Task: estimate the PET-OMat-S (machine-learned potential) result for MoVS$_4$ (space group P$\bar{6}$m2, #187) (remark: doubtful: it includes the strain energy of another functional's geometry).
Answer: enthalpy of formation -0.87 eV per atom

Task: estimate the DFT (PBEsol) result for InGa2P3 (space group I-4m2).
Answer: atomic volume 21.8 Å^3/atom

Q: What does revPBE give for anatase HfO2 (space group I41/amd)?
A: The calculated energy gap is 4.48 eV.
Measurements on HfO2 (phase not stated) find a band gap of 6.0 eV.

Q: What does DFT (PBEsol) give for HfTa$_3$O$_8$ (space group Cmmm, #65) (remark: doubtful)?
A: The D(E) averaged from about 0.4 eV below to about 0.4 eV above E$_F$ is 0.799 states/eV per atom.